Relaxed structures from a DFT study of W on Ga's site in GaAlSb2 (P-4m2)

They can include metastable forms and reference structures, such as a clean host or a free molecule. Learned potentials proposed many of the starting structures, and made any amorphous part.

A periodic cell (Al12Ga11Sb24W, charge +3), relaxed in DD-RSH-CAM with forces of up to 0.19 eV/Å left:
48
Lattice="-4.3383 -8.6766 -6.1288 4.3383 -8.6766 6.1288 -8.6766 4.3383 6.1288" pbc="T T T"
W -4.361 -8.639 -6.078
Al -6.527 -6.55 -3.068
Sb -6.528 -4.361 -1.578
Sb -2.193 -12.992 -1.532
Sb -6.485 -8.686 -1.525
Sb -2.182 -8.669 -1.506
Sb -2.205 -4.322 -1.524
Ga -4.353 -12.99 -0.002
Ga -4.347 -8.683 0.026
Ga -4.378 -4.367 0.003
Ga -8.633 -4.37 0.051
Sb 0.036 -15.137 1.479
Sb -8.675 -6.551 1.533
Sb -4.342 -6.514 1.53
Sb -8.659 -2.165 1.512
Sb -4.346 -2.2 1.524
Sb -0.005 -2.139 1.457
Sb -4.347 -10.862 1.551
Sb -0.005 -10.813 1.558
Sb 0.007 -6.515 1.556
Al -6.533 -10.815 3.038
Al -2.183 -10.851 3.066
Al -10.812 -6.476 3.077
Al -6.499 -6.508 3.054
Al -2.178 -6.493 3.053
Al -10.782 -2.181 3.085
Al -6.508 -2.197 3.065
Al -2.216 -2.162 3.083
Sb -6.461 -8.682 4.58
Sb -2.153 -8.669 4.558
Sb -6.502 -4.355 4.593
Sb -2.155 -4.339 4.574
Sb -6.479 -0.015 4.585
Sb -6.624 -13.041 4.667
Sb 2.213 -8.671 4.68
Ga -8.651 -8.569 6.035
Ga -8.663 -0.079 6.045
Ga -4.307 -8.677 6.123
Ga -8.656 -4.324 6.113
Ga -4.326 -4.333 6.094
Ga -4.322 -0.021 6.12
Ga -0.088 -8.681 6.205
Sb -4.331 -6.495 7.629
Sb -4.343 -2.195 7.641
Sb -0.004 -6.472 7.658
Al -2.185 -6.564 9.156
Al -6.474 -6.537 9.159
Al -6.478 -2.111 9.181

A periodic cell (Al12Ga11Sb24W, charge +3, net moment 2 μB), relaxed in DD-RSH-CAM:
48
Lattice="-4.3383 -8.6766 -6.1288 4.3383 -8.6766 6.1288 -8.6766 4.3383 6.1288" pbc="T T T"
Al -6.523 -6.519 -3.073
Sb -2.178 -12.991 -1.523
Sb -6.499 -8.681 -1.523
Sb -2.155 -8.676 -1.525
Sb -6.51 -4.358 -1.534
Sb -2.169 -4.353 -1.534
W -0.007 -17.337 0.005
Ga -4.321 -8.684 -0.031
Ga 0.005 -8.675 0.008
Ga -8.658 -4.345 -0.002
Ga -4.334 -4.346 -0.034
Sb -0.001 -15.147 1.532
Sb -8.674 -6.523 1.537
Sb -8.678 -2.176 1.53
Sb -4.343 -2.188 1.541
Sb -0.001 -2.188 1.516
Sb -4.329 -10.84 1.559
Sb 0.008 -10.836 1.557
Sb -4.326 -6.509 1.551
Sb 0.007 -6.509 1.554
Al -6.509 -10.835 3.047
Al -10.834 -6.5 3.045
Al -6.5 -6.506 3.04
Al -10.827 -2.176 3.048
Al -6.511 -2.179 3.038
Al -2.184 -2.167 3.048
Al -2.158 -10.848 3.06
Al -2.158 -6.507 3.057
Sb -6.499 -13.019 4.594
Sb -6.503 -8.669 4.594
Sb -2.176 -8.682 4.605
Sb 2.146 -8.677 4.611
Sb -6.522 -4.339 4.606
Sb -2.176 -4.324 4.609
Sb -6.506 -0.018 4.589
Ga -4.341 -8.668 6.108
Ga -8.671 -8.63 6.095
Ga -4.35 -4.343 6.097
Ga -0.005 -4.331 6.109
Ga -8.67 -0.035 6.092
Ga -4.339 -0.017 6.092
Ga -0.035 -8.669 6.15
Sb -4.342 -6.507 7.667
Sb -0.01 -6.495 7.682
Sb -4.341 -2.167 7.67
Al -6.494 -6.522 9.181
Al -2.182 -6.526 9.18
Al -6.497 -2.147 9.185

A periodic cell (Al12Ga11Sb24W, charge -3), relaxed in DD-RSH-CAM with forces of up to 0.22 eV/Å left:
48
Lattice="-4.3383 -8.6766 -6.1288 4.3383 -8.6766 6.1288 -8.6766 4.3383 6.1288" pbc="T T T"
Al -6.498 -6.451 -3.05
Al -2.238 -10.864 -3.048
Al -2.239 -6.455 -3.045
Sb -6.51 -8.648 -1.555
Sb -2.162 -13.034 -1.527
Sb -2.137 -8.656 -1.543
Sb -6.485 -4.285 -1.482
Sb -2.113 -4.31 -1.503
Ga -8.672 -8.67 -0.001
Ga -4.32 -8.658 -0.031
Ga -4.29 -4.299 0.032
Ga -0.04 -13.123 0.116
Ga -0.017 -8.679 0.062
Ga -8.641 -4.319 0.055
Ga 0.023 -4.234 0.12
Sb -0.035 -15.391 1.527
Sb -4.326 -10.836 1.486
Sb -4.347 -6.505 1.538
Sb -0.024 -1.948 1.5
Sb 0.021 -10.866 1.554
Sb -8.697 -6.513 1.568
Sb 0.014 -6.495 1.556
Sb -8.71 -2.147 1.577
Sb -4.33 -2.137 1.557
Al -6.493 -10.797 3.019
Al -2.174 -10.828 3.071
Al 2.171 -10.8 3.124
Al 2.164 -6.576 3.133
Al -6.521 -6.525 3.098
Al -2.179 -6.537 3.08
Al -6.515 -2.151 3.08
Al -2.138 -2.181 3.079
Sb -6.293 -13.012 4.419
Sb -6.576 -8.688 4.619
Sb -2.188 -8.688 4.613
Sb -2.193 -4.369 4.608
Sb -6.533 -4.331 4.61
Sb -6.524 0.012 4.611
Sb 2.426 -8.7 4.722
W -8.354 -12.992 5.992
Ga 0.109 -8.724 6.017
Ga -4.375 -8.69 6.115
Ga 0.001 -4.392 6.143
Ga -4.355 -4.361 6.15
Sb 0.03 -6.584 7.629
Sb -4.365 -6.538 7.671
Sb -4.368 -2.163 7.664
Al -2.145 -6.548 9.142

A periodic cell (Al12Ga11Sb24W, charge -2, net moment 3 μB), relaxed in DD-RSH-CAM:
48
Lattice="-4.3383 -8.6766 -6.1288 4.3383 -8.6766 6.1288 -8.6766 4.3383 6.1288" pbc="T T T"
Al -2.168 -10.857 -3.012
Al -6.487 -6.473 -3.041
Al -2.168 -6.458 -3.017
Sb -2.143 -13.044 -1.519
Sb -6.511 -8.652 -1.522
Sb -2.142 -8.655 -1.535
Sb -6.469 -4.296 -1.517
Sb -2.1 -4.283 -1.515
Ga -8.678 -8.667 0.015
Ga -4.318 -8.65 -0.01
Ga -0.011 -8.665 0.034
Ga -8.659 -4.314 -0.015
Ga -4.287 -4.306 0
Ga -0.017 -13.163 0.102
Ga 0.029 -4.182 0.104
Sb -0.005 -10.879 1.482
Sb -4.327 -10.825 1.507
Sb -8.693 -6.489 1.539
Sb -4.349 -6.485 1.536
Sb -0.018 -6.458 1.487
Sb -8.693 -2.152 1.543
Sb 0.016 -15.378 1.61
Sb -4.328 -2.15 1.551
Sb 0.028 -1.965 1.603
Al -6.488 -10.839 3.049
Al 2.136 -10.841 3.044
Al 2.126 -6.499 3.048
Al -2.154 -10.825 3.056
Al -6.527 -6.512 3.079
Al -2.169 -6.508 3.062
Al -2.144 -2.154 3.088
Al -6.515 -2.137 3.072
Sb -6.448 -13.006 4.549
Sb 2.098 -8.673 4.527
Sb -6.562 -8.686 4.6
Sb -2.21 -8.67 4.599
Sb -6.525 -4.323 4.594
Sb -2.187 -4.344 4.597
Sb -6.515 0.026 4.607
Ga -4.384 -8.668 6.124
Ga -0.01 -8.681 6.101
Ga -4.352 -4.342 6.139
Ga 0.007 -4.346 6.125
Sb -4.346 -6.508 7.676
Sb 0.023 -6.521 7.65
Sb -4.351 -2.167 7.671
Al -2.141 -6.498 9.18
W -4.355 -4.33 12.123

A periodic cell (Al12Ga11Sb24W, charge -1, net moment 2 μB), relaxed in DD-RSH-CAM:
48
Lattice="-4.3383 -8.6766 -6.1288 4.3383 -8.6766 6.1288 -8.6766 4.3383 6.1288" pbc="T T T"
Al -2.188 -10.853 -3.047
Al -6.536 -6.48 -3.017
Al -2.177 -6.48 -3.044
Sb -2.147 -13.032 -1.539
Sb -6.517 -8.666 -1.521
Sb -2.154 -8.665 -1.544
Sb -6.518 -4.304 -1.504
Sb -2.145 -4.315 -1.524
Ga -4.323 -8.658 -0.014
Ga -0.006 -8.679 0.015
Ga -8.716 -4.328 -0.016
Ga -4.325 -4.323 0.006
Ga -0.009 -13.115 0.06
Ga 0 -4.252 0.061
Sb 0.011 -10.871 1.508
Sb -4.315 -10.834 1.498
Sb -8.701 -6.504 1.53
Sb -4.346 -6.501 1.536
Sb 0.005 -6.494 1.513
Sb -8.703 -2.16 1.524
Sb -4.341 -2.158 1.539
Sb -0.039 -15.303 1.609
Sb -0.043 -2.049 1.583
Al -6.493 -10.818 3.006
Al -2.155 -10.841 3.057
Al -6.529 -6.516 3.066
Al -2.163 -6.52 3.059
Al 2.164 -6.521 3.063
Al -6.528 -2.158 3.056
Al -2.193 -2.177 3.109
Sb -6.481 -13.017 4.46
Sb -6.54 -8.693 4.585
Sb -2.152 -8.683 4.594
Sb 2.263 -8.698 4.586
Sb -2.184 -4.365 4.604
Sb -6.524 -4.334 4.582
Sb -6.533 0.008 4.589
W -8.575 -13.003 6.087
Ga -4.349 -8.685 6.096
Ga 0.068 -8.695 6.083
Ga -4.356 -4.356 6.128
Ga 0.011 -4.35 6.118
Ga -4.36 0.004 6.125
Sb -4.345 -6.532 7.644
Sb 0.023 -6.533 7.63
Sb -4.354 -2.171 7.643
Al -2.15 -6.541 9.136
Al -6.506 -6.517 9.178

A periodic cell (Al12Ga11Sb24W, charge -1, net moment 4 μB), relaxed in DD-RSH-CAM:
48
Lattice="-4.3383 -8.6766 -6.1288 4.3383 -8.6766 6.1288 -8.6766 4.3383 6.1288" pbc="T T T"
Al -2.162 -10.867 -3.023
Al -6.517 -6.476 -3.035
Al -2.168 -6.466 -3.031
Sb -2.158 -13.053 -1.531
Sb -6.516 -8.664 -1.531
Sb -2.15 -8.663 -1.546
Sb -6.479 -4.31 -1.51
Sb -2.14 -4.297 -1.512
Ga -0.013 -13.107 0.031
Ga -4.323 -8.658 -0.02
Ga -0.006 -8.676 0.01
Ga -8.667 -4.327 -0.014
Ga -4.312 -4.321 0.014
Ga 0.013 -4.253 0.035
Sb 0.008 -10.881 1.502
Sb -4.318 -10.835 1.496
Sb -8.699 -6.5 1.527
Sb -4.347 -6.502 1.535
Sb -0.013 -6.476 1.503
Sb -8.701 -2.163 1.528
Sb -4.337 -2.154 1.54
Sb -0.002 -15.245 1.618
Sb 0.015 -2.114 1.619
Al -6.486 -10.856 3.019
Al 2.158 -10.841 3.048
Al 2.142 -6.522 3.046
Al -2.157 -10.85 3.051
Al -6.532 -6.519 3.062
Al -2.172 -6.511 3.061
Al -6.526 -2.156 3.055
Al -2.174 -2.174 3.092
Sb -6.422 -13.024 4.519
Sb -6.541 -8.703 4.576
Sb -2.194 -8.685 4.579
Sb 2.142 -8.68 4.552
Sb -2.188 -4.354 4.604
Sb -6.524 -4.337 4.579
Sb -6.516 0.015 4.585
W -8.633 -13.017 6.072
Ga -4.366 -8.685 6.103
Ga 0.006 -8.695 6.081
Ga -4.359 -4.355 6.131
Ga 0.004 -4.355 6.124
Ga -4.35 0 6.132
Sb 0.024 -6.539 7.633
Sb -4.346 -6.529 7.654
Sb -4.352 -2.178 7.656
Al -2.143 -6.514 9.147

A periodic cell (Al12Ga11Sb24W, net moment 3 μB), relaxed in DD-RSH-CAM:
48
Lattice="-4.3383 -8.6766 -6.1288 4.3383 -8.6766 6.1288 -8.6766 4.3383 6.1288" pbc="T T T"
Al -2.178 -10.851 -3.051
Al -6.556 -6.479 -3.006
Al -2.173 -6.482 -3.044
Sb -2.163 -13.028 -1.539
Sb -6.51 -8.67 -1.524
Sb -2.16 -8.668 -1.545
Sb -6.54 -4.307 -1.498
Sb -2.176 -4.316 -1.518
Ga -4.325 -8.659 -0.013
Ga 0 -8.677 0
W -12.91 -4.32 0.02
Ga -8.727 -4.329 0.006
Ga -4.35 -4.331 0.016
Ga 0.001 -4.298 0
Sb 0.012 -10.864 1.521
Sb -4.312 -10.833 1.498
Sb -8.696 -6.508 1.528
Sb -4.343 -6.505 1.535
Sb 0.01 -6.497 1.523
Sb -8.703 -2.158 1.527
Sb -4.344 -2.163 1.538
Sb -0.051 -15.192 1.619
Sb -0.052 -2.147 1.594
Al -6.49 -10.821 2.997
Al -2.161 -10.848 3.059
Al -6.521 -6.513 3.061
Al -2.164 -6.511 3.059
Al -6.526 -2.164 3.054
Al -2.211 -2.185 3.118
Sb -6.491 -13.019 4.463
Sb -6.507 -8.695 4.577
Sb -2.134 -8.682 4.583
Sb 2.259 -8.691 4.598
Sb -2.185 -4.366 4.612
Sb -6.518 -4.337 4.58
Sb -6.516 0.008 4.578
Ga -8.671 -8.722 6.126
Ga -4.325 -8.688 6.098
Ga 0.059 -8.695 6.104
Ga -4.357 -4.358 6.129
Ga 0.004 -4.345 6.124
Ga -4.351 0.003 6.122
Sb -4.344 -6.534 7.639
Sb 0.021 -6.528 7.629
Sb -4.345 -2.174 7.635
Al -2.154 -6.541 9.128
Al -6.494 -6.518 9.178
Al -6.493 -2.174 9.184

A periodic cell (Al12Ga11Sb24W, net moment 3 μB), relaxed in HSE06:
48
Lattice="-4.3383 -8.6766 -6.1288 4.3383 -8.6766 6.1288 -8.6766 4.3383 6.1288" pbc="T T T"
Al -2.175 -10.849 -3.044
Al -6.556 -6.482 -3.003
Al -2.169 -6.482 -3.043
Sb -2.167 -13.032 -1.535
Sb -6.518 -8.673 -1.515
Sb -2.158 -8.664 -1.532
Sb -6.529 -4.306 -1.5
Sb -2.185 -4.317 -1.511
Ga -4.329 -8.659 -0.012
Ga 0.003 -8.678 0.003
W -12.905 -4.322 0.018
Ga -8.709 -4.329 0.006
Ga -4.353 -4.332 0.025
Ga -0.001 -4.309 -0.003
Sb 0.013 -10.86 1.523
Sb -4.311 -10.834 1.491
Sb -8.702 -6.508 1.523
Sb -4.341 -6.51 1.534
Sb 0.005 -6.5 1.524
Sb -8.701 -2.159 1.522
Sb -4.348 -2.16 1.536
Sb -0.051 -15.176 1.615
Sb -0.05 -2.162 1.59
Al -6.485 -10.817 2.994
Al -2.162 -10.848 3.056
Al -6.525 -6.512 3.057
Al -2.166 -6.51 3.063
Al -6.529 -2.167 3.057
Al -2.214 -2.184 3.118
Sb -6.466 -13.022 4.461
Sb -6.505 -8.691 4.577
Sb -2.141 -8.684 4.582
Sb 2.241 -8.69 4.604
Sb -2.182 -4.362 4.616
Sb -6.518 -4.342 4.585
Sb -6.517 0.011 4.58
Ga -8.671 -8.709 6.122
Ga -4.326 -8.69 6.097
Ga 0.045 -8.693 6.107
Ga -4.356 -4.354 6.125
Ga 0.003 -4.345 6.125
Ga -4.356 0.003 6.125
Sb -4.345 -6.532 7.627
Sb 0.026 -6.526 7.626
Sb -4.341 -2.173 7.632
Al -2.154 -6.546 9.118
Al -6.492 -6.52 9.177
Al -6.494 -2.173 9.18
